Q: What does SCAN give for a P atom occupying a N lattice site (P_N) (site 1 of 4) in Sr2TaN3 (space group C2/c) (substitution level 1/12)?
A: The computed maximum gap around the Fermi energy is 2.405 eV and the computed E_gap (HOMO-LUMO) is 2.405 eV.

Q: What does PET-OMAD-S (machine-learned potential) give for In5Sn2(001) (space group C2/m) (7.4 Å thick film)?
A: The surface formation energy is 0.42 J/m2.